DFT (LDA) gives HfTaS3Se [P3m1] a volume of 19.8 Å³ per atom.
hybrid DFT (HSE06) gives MnCr2Se4 [P-1] ((001) in-plane biaxial strain of -2%) a calculated band gap of 1.04 eV.